Simulation summary

Task: estimate the r²SCAN on r²SCAN+rVV10 geometries result for a Pca2_1 ZrO2 (100) slab in vacuum (6 cation layers) (polar axis c, 1×2 cell, bare, doped with 2 In for Zr and 1 O vacancy per 51 Å² cell, dopants in the second cation layer) (remark: the same calculation in r2SCAN+rVV10 missed its lab check; the doped film is only metastable with the dopants in the middle; includes a rearrangement of a face with the dopants in the middle).
Answer: In dopant segregation energy referenced to the mid-film position, negative for favorable segregation -0.116 eV per In